In7Te10 (indium telluride) (R32) / r2SCAN+rVV10, without spin-orbit coupling, over all directions / conduction-band effective mass: 0.89 m_0
GeCl4 (P21/c) / r2SCAN+rVV10 / modulus of elasticity in shear: 5 GPa / Young modulus: 13 GPa
β-Nb2N (P-31m) / OFR2 / mass per unit volume: 8.27 g/cc / density of states at the Fermi energy: 0.39 per eV per atom; vs measured: Nb2N (hexagonal close-packed, P63/mmc): density 8.08 g/cm³ (pycnometry)
Ca4HfN4 (calcium hafnium nitride) (P-1), (100) surface / DFT-r2SCAN / γ_surf: 1.18 J/m2
Mg2NF (I41/amd) / r2SCAN, with a whole hole / absorption cross-section at the first N K-edge peak with a full core hole: 1.414 Mb / N K-edge first-peak energy with a full core hole: 399.51 eV / first-inflection energy of the nitrogen K absorption edge with a full 1s core hole: 398.9 eV / position of the most intense feature in the nitrogen K-edge spectrum calculated with a full 1s hole: 402.9 eV
MgScO(BO3) (Pnma), (210) surface / DFT-r2SCAN / γ_surf: 0.85 J/m2
CuAuS (copper gold sulfide) (Cmcm) / Boltzmann equation in r2SCAN / relative coherence contribution to the lattice thermal conductivity at room temperature (BTE, r2SCAN): 3.04 % / ratio of κL in the most conductive direction to that in the least conductive at room temperature (Boltzmann transport, r²SCAN): 2.59 / κ_lat along the lowest-conductivity axis (T = 300 K, BTE, r²SCAN): 1.64 W/m-K / r2SCAN BTE mode-averaged phonon linewidth normalized by frequency at room temperature: 3.26 % / Tr(κL)/3 at room temperature from DFT (r2SCAN) and the Boltzmann transport equation: 2.99 W/m-K
orthorhombic chromium vanadate / r2SCAN+U (remark: without scattering by spins) / κL along a at room temperature (BTE, r2SCAN+U): 29.27 W/m-K / b-axis κL at room temperature from the phonon BTE with r2SCAN+U: 26.47 W/m-K / κph ∥ c (300 K, BTE, r2SCAN with Hubbard U): 29.07 W/m-K / r2SCAN+U Boltzmann-transport lattice thermal conductivity κl along the highest-κ direction at room temperature: 29.27 W/m-K / κl,avg (300 K, isotopically pure, BTE, r²SCAN+U): 28.42 W/m-K